[PET-OMat-S+D3(BJ) (machine-learned potential)] Y2Sc8AlGaN12 (Cm): transverse sound velocity v_t of the polycrystalline aggregate = 5.154 km s⁻¹, elastic Debye temperature θ_D = 756.7 K
[PBEsol] Sc3AlGe2Se2 (I4/mmm): transverse sound velocity v_t of the polycrystalline aggregate = 3.046 km s⁻¹, elastic Debye temperature θ_D = 372.7 K, highest Gamma-point phonon wavenumber of the calculated cell = 292.8 1/cm
[PET-OMAD-S (machine-learned potential)] Y2VIrRh2 (C2/m): transverse sound velocity v_t of the polycrystalline aggregate = 2.380 km s⁻¹, elastic Debye temperature θ_D = 307.8 K
[Stillinger-Weber (force field)] Zn3Cd3S2SeTe3 (Cm): transverse sound velocity v_t of the polycrystalline aggregate = 2.308 km s⁻¹, elastic Debye temperature θ_D = 255.8 K
[PET-MAD-S 1.6 (machine-learned potential)] Rh6Mg4InGa (I4/mmm): transverse sound velocity v_t of the polycrystalline aggregate = 3.024 km s⁻¹, elastic Debye temperature θ_D = 407.3 K
[PET-OMat-S (machine-learned potential)] Cu2Ag2TiTe4 (C2): transverse sound velocity v_t of the polycrystalline aggregate = 1.648 km s⁻¹, elastic Debye temperature θ_D = 183.5 K
[MACE-MPA-0 (machine-learned potential)] MnPdAu4Ni6 (Pmm2): transverse sound velocity v_t of the polycrystalline aggregate = 1.222 km s⁻¹, elastic Debye temperature θ_D = 171.5 K
[MACE-MPA-0 (machine-learned potential)] Ga4TaNb3O16 (C2): transverse sound velocity v_t of the polycrystalline aggregate = 3.289 km s⁻¹, elastic Debye temperature θ_D = 492.7 K
[PBEsol] Zn3Se2Te (Cc): transverse sound velocity v_t of the polycrystalline aggregate = 2.212 km s⁻¹, elastic Debye temperature θ_D = 254.7 K
[PET-OMAD-S (machine-learned potential)] Ca2Y4HfTiP8 (C2/m): transverse sound velocity v_t of the polycrystalline aggregate = 3.567 km s⁻¹, elastic Debye temperature θ_D = 428.6 K
[PBEsol] Sr2RuCuO6 (I4/m): transverse sound velocity v_t of the polycrystalline aggregate = 2.918 km s⁻¹, elastic Debye temperature θ_D = 426.8 K
[SevenNet-0 (machine-learned potential)] Mg6Zn2SeS5Te2 (Fmm2): transverse sound velocity v_t of the polycrystalline aggregate = 2.282 km s⁻¹, elastic Debye temperature θ_D = 260.2 K